When neutral V_Si (site 4 of 4) in Ge3Si (space group Pm) (64-atom host supercell, Si-rich regime) is calculated with PET-OMAD-S (machine-learned potential), the formation energy is 2.3 eV.
When Se_B (9-fold site) in B4Nb3 (space group C2/m) (1/20 substitution) is calculated with DFT (r2SCAN), the density of states within about 0.4 eV of the Fermi level is 0.327 states/eV per atom.
When the (110) surface of ZrCu2Zn (space group Fm-3m) (6.5 Å film) is calculated with MS1, the density of states within about 0.2 eV of the Fermi level is 0.671 states/eV per atom.
When the (010) InPt5 surface (space group Cmmm) (slab thickness = 6.0 Å) is calculated with r²SCAN+D3(BJ)+SOC (remark: doubtful), the density of states within about 0.2 eV of the Fermi level is 0.983 states/eV per atom.
When SrRuOsO6 (space group P312) is calculated with SevenNet-l3i5 (machine-learned potential) (remark: without LO-TO splitting), the highest zone-center phonon is 637 cm⁻¹.
When Bi_Sb in CLa3Sb (space group P6_3/mmc) (1/6 substitution) is calculated with DFT (r2SCAN), the lattice constant a is 7.110 Å, the lattice constant c is 6.259 Å, the mean distance from the doped site to its 12 nearest neighbours is 3.676 Å and the change in volume per atom is 0.525 %.
We ran DFT-PBEsol on the (010) surface of Sc6PAs5 (space group C2/m) (5.7 Å film) and found that its density of states within about 0.2 eV of the Fermi level is 0.505 states/eV per atom.
We ran hybrid DFT (HSE06) on the (101) N2TeU2 surface (space group I4/mmm) (slab thickness = 11.0 Å) (remark: doubtful) and found that its electron affinity is 1.6 eV.
We ran DFT (r2SCAN) on a neutral Al-on-B antisite in GaAlBN3 (space group Cc) (36-atom cell, from the pure elements) and found that its formation energy is -1.0 eV.
We ran hybrid DFT (HSE06) on neutral V_O (site 1 of 2) in O6PbSc2Zr (space group R3) (30 atoms/cell) and found that its calculated widest gap near the Fermi level is 1.988 eV and its calculated gap between filled and empty levels is 1.688 eV.
When cobalt phosphosulfide (space group Pmn2_1) is calculated with HISS, the calculated smallest direct gap is 2.413 eV.
We ran DFT-PBEsol on Si_As (9-fold site) in As4CaPd6 (space group P-6m2) (1/12 substitution) and found that its substitution energy is -1.1 eV.
We ran hybrid DFT (HSE06) on Zn_Al (site 1 of 2) in Al3Pd4Ti (space group R-3m) (1/12 substitution) and found that its density of states within about 0.4 eV of the Fermi level is 0.351 states/eV per atom.
We ran PET-OMat-S (machine-learned potential) on MgCrAlO4 (space group Imma) (remark: doubtful: it relaxed to a cell whose proportions differ from the given one's by over 8%) and found that its bulk modulus is 158 GPa.
When neutral V_Ti in Ba3HfO9Ti2 (space group P-3m1) (30 atoms/cell) is calculated with DFT-PBEsol, the mean outward shift of the defect site's first shell of neighbours is 0.166 Å and the largest shift of a host atom is 0.192 Å.
We ran PBEsol+U on CdCu2O4 (space group I4_1/a) and found that its calculated widest gap near the Fermi level is 0.440 eV and its calculated gap between filled and empty levels is 0.440 eV.